DFT results

Within r2SCAN+rVV10//rev-vdW-DF2, the surface reaction Mo(acac)2(ads) + O(ads) → Mo(CH3C(O)CC(CH3)O)(acac)(ads) + OH(ads) on Mo(110) (acac: acetylacetonate) (remark: the same calculation in rev-vdW-DF2 missed its lab check; the barrier may be too low, as DFT didn't follow the whole path) is found to have an ETS − EIS, with the reactants adsorbed separately as the initial state of 1.71 eV.
the reaction Ir(Cp)* + O* → Ir(cyclo[CCHCHCHCH])* + OH* on Ir(211) was studied in RPBE//rev-vdW-DF2, where its ETS − EIS, with the reactants adsorbed separately as the initial state equals 1.24 eV.
Within rev-vdW-DF2, H2_ads + F_ads -> HF_ads + H_ads on TaSi2(10-12) (Si-terminated) (remark: this method missed its lab check; DFT didn't follow the whole path) is found to have an ETS − EIS, with the reactants adsorbed separately as the initial state of 1.07 eV.
the Langmuir–Hinshelwood step H2O* + I* → HI* + OH* on the Al-terminated (110) face of γ-TiAl was studied in optB88-vdW//rev-vdW-DF2 (remark: the same calculation in rev-vdW-DF2 missed its lab check; a lower minimum lies just before the saddle), where its ETS − EIS, with the reactants adsorbed separately as the initial state equals 0.55 eV.
*RhCl(CO)2 + *AlCl3 → *AlCl4 + *Rh(CO)2 on the mixed Al/Rh-terminated RhAl(110) surface was studied in optB88-vdW//rev-vdW-DF2 (remark: the same calculation in rev-vdW-DF2 missed its lab check; a lower path, on which other bonds change too, may exist; only an estimate, as no saddle converged), where its ETS − EIS, with the reactants adsorbed separately as the initial state equals 0.17 eV.
the reaction of adsorbed Al(CH3)2 with adsorbed RhCl(CO)2 to form adsorbed Al(CH3)2Cl and Rh(CO)2 on Rh(111) was studied in optB88-vdW//rev-vdW-DF2 (remark: the same calculation in rev-vdW-DF2 missed its lab check), where its ETS − EIS, with the reactants adsorbed separately as the initial state equals 0.30 eV.
the reaction MoNF4* + H* → MoNF3* + HF* on Mo/N-terminated β-Mo2N(001) was studied in rev-vdW-DF2 (remark: this method missed its lab check), where its ETS − EIS, with the reactants adsorbed separately as the initial state equals 1.58 eV.
the reaction Ru(hfac)2* + O* → Ru(hfac)* + CF3C(O)2CHC(CF3)O* on Ru(0001) (hfac: hexafluoroacetylacetonate) was studied in optB88-vdW//rev-vdW-DF2 (remark: the same calculation in rev-vdW-DF2 missed its lab check; close to its periodic image, so may depend on the cell's size; only an estimate, as no saddle converged), where its ETS − EIS, with the reactants adsorbed separately as the initial state equals 3.12 eV.
Within RPBE//rev-vdW-DF2, the reaction CH3C(CH2)CH2* + O* → CH3C(CH)CH2* + OH* on the W(110) surface is found to have an ETS − EIS, with the reactants adsorbed separately as the initial state of 1.44 eV.
Within rev-vdW-DF2, the reaction TiI4* + SiI3* → TiI3* + SiI4* on Si-terminated TiSi(210) (axes b < c < a) (remark: this method missed its lab check; an adsorbate has partly split; close to its periodic image, so may depend on the cell's size; a lower path, on which other bonds change too, may exist; a much lower path may exist) is found to have an ETS − EIS, with the reactants adsorbed separately as the initial state of 2.49 eV.
Within r2SCAN+rVV10//rev-vdW-DF2, the reaction Ta(CH3)3Cl* + AlH(CH3)2Cl* → TaH(CH3)3Cl* + Al(CH3)2Cl* on Al-terminated Al3Ta(110) (remark: the same calculation in rev-vdW-DF2 missed its lab check) is found to have an ETS − EIS, with the reactants adsorbed separately as the initial state of 0.97 eV.
Within RPBE//rev-vdW-DF2, adsorbed Al(CH3)3Cl + adsorbed Cu → adsorbed Al(CH3)2Cl + adsorbed Cu(CH3) on Al-terminated θ-CuAl2(001) (remark: the surface itself rearranges; the saddle is only one stage's, and another may be higher; DFT didn't follow the whole path) is found to have an ETS − EIS, with the reactants adsorbed separately as the initial state of 0.29 eV.
the reaction CHCCHO* + O* → CHCCO* + OH* on the Cu(111) surface was studied in RPBE//rev-vdW-DF2, where its ETS − EIS, with the reactants adsorbed separately as the initial state equals 0.88 eV.
the Langmuir–Hinshelwood step H2* + I* → HI* + H* on Al/Sc-terminated Al3Sc(111) was studied in rev-vdW-DF2 (remark: this method missed its lab check; a lower path, on which other bonds change too, may exist), where its ETS − EIS, with the reactants adsorbed separately as the initial state equals 1.57 eV.
Within rev-vdW-DF2, the reaction MoI* + H* → Mo* + HI* on Si-terminated tetragonal MoSi2(112) (remark: this method missed its lab check) is found to have an ETS − EIS, with the reactants adsorbed separately as the initial state of 2.52 eV.
the reaction Ti(CH3)* + H* → Ti* + CH4* on Si-terminated C54-TiSi2(111) was studied in optB88-vdW//rev-vdW-DF2 (remark: the same calculation in rev-vdW-DF2 missed its lab check; the saddle is only one stage's, and another may be higher; DFT didn't follow the whole path), where its ETS − EIS, with the reactants adsorbed separately as the initial state equals 0.43 eV.
Within r2SCAN+rVV10//rev-vdW-DF2, the reaction Al(N(CH3)2)3* + TiBr4* → Al(N(CH3)2)3Br* + TiBr3* on Al-terminated Al3Ti(110) (remark: the same calculation in rev-vdW-DF2 missed its lab check; may include the slab's own magnetism; the program warned about an electronic state) is found to have an ETS − EIS, with the reactants adsorbed separately as the initial state of 1.20 eV.
the elementary step NbF5* + SiH3* → NbF4* + SiH3F* on Si-terminated NbSi2(10-12) was studied in r2SCAN+rVV10//rev-vdW-DF2 (remark: the same calculation in rev-vdW-DF2 missed its lab check; the saddle is only one stage's, and another may be higher; a lower path, on which other bonds change too, may exist; DFT didn't follow the whole path), where its ETS − EIS, with the reactants adsorbed separately as the initial state equals 1.02 eV.
Within r2SCAN+rVV10//rev-vdW-DF2, the reaction acac* + H2O* → Hacac* + OH* on Ni(111) (Hacac: acetylacetone (enol), acac: acetylacetonate) (remark: the same calculation in rev-vdW-DF2 missed its lab check) is found to have an ETS − EIS, with the reactants adsorbed separately as the initial state of 0.21 eV.
the reaction Al(CH3CH(CH2)CH3)3* + Co(tmeda)Cl2* → Al(CH3CH(CH2)CH3)3Cl* + Co(tmeda)Cl* on Al/Co-terminated CoAl(110) (tmeda: tetramethylethylenediamine) was studied in rev-vdW-DF2 (remark: this method missed its lab check; only an estimate, as no saddle converged; the top lies below the separated reactants or products), where its ETS − EIS, with the reactants adsorbed separately as the initial state equals -0.08 eV.
the IrCl3(a) + SiH3(a) → IrCl2(a) + SiH3Cl(a) step at the silicon-terminated (011) plane of IrSi (indexed with b < a < c) was studied in r2SCAN+rVV10//rev-vdW-DF2 (remark: the same calculation in rev-vdW-DF2 missed its lab check; a bond is so stretched that an adsorbate may be little more than its pieces; the path may rise further; the path may not begin at the reactant's pose; only an estimate, as no saddle converged; the top lies below the separated reactants or products), where its ETS − EIS, with the reactants adsorbed separately as the initial state equals -0.17 eV.